First-principles data

GFN1-xTB (tight binding) run on monoclinic SnSi5Ge6 [#5], (010) biaxial strain, ε = +2% finished: calculated energy band gap = 0.20 eV
SCAN run on cubic Co2SiO4 (cobalt orthosilicate) [#227], spin polarization neglected finished: calculated energy band gap = 0.00 eV
HSE03 run on trigonal LaLuO3 (lanthanum lutetium oxide) [#156] finished: calculated energy band gap = 5.48 eV [experimental value: LaLuO3 (perovskite, Pnma): optical gap = 5.6 eV]
PW91 run on rhombohedral BiIn3O6 [#146], +2.4% (11-20) biaxial strain, out-of-plane dimension fixed finished: calculated energy band gap = 1.61 eV